Simulation summary

Within optB88-vdW//rev-vdW-DF2, cod adsorbed on Ru(0001) (cod: 1,5-cyclooctadiene) (remark: the same calculation in rev-vdW-DF2 missed its lab check on binding energies) is found to have a harmonic free energy of adsorption at 10 Pa (200 °C) of -0.73 eV, a harmonic free energy of adsorption at 10 Pa (300 °C) of -0.42 eV and a harmonic free energy of adsorption at 10 Pa (400 °C) of -0.11 eV.
CH3CN adsorbed on Al/Ni-terminated NiAl(110) was studied in optB88-vdW//rev-vdW-DF2 (remark: the same calculation in rev-vdW-DF2 missed its lab check on binding energies), where its harmonic free energy of adsorption at 10 Pa (200 °C) equals 0.17 eV, its harmonic free energy of adsorption at 10 Pa (300 °C) equals 0.42 eV and its harmonic free energy of adsorption at 10 Pa (400 °C) equals 0.67 eV.
SiFI3 on Ni/Si-terminated NiSi(111) was studied in rev-vdW-DF2 (remark: this method missed its lab check on binding energies), where its harmonic free energy of adsorption at 10 Pa (200 °C) equals 0.63 eV, its harmonic free energy of adsorption at 10 Pa (300 °C) equals 0.90 eV and its harmonic free energy of adsorption at 10 Pa (400 °C) equals 1.16 eV.
MoI3 adsorbed on the (110) facet of Mo5Si3 with Si as the terminating layer was studied in rev-vdW-DF2 (remark: this method missed its lab check on binding energies), where its harmonic free energy of adsorption at 10 Pa (200 °C) equals -4.33 eV, its harmonic free energy of adsorption at 10 Pa (300 °C) equals -4.02 eV and its harmonic free energy of adsorption at 10 Pa (400 °C) equals -3.71 eV.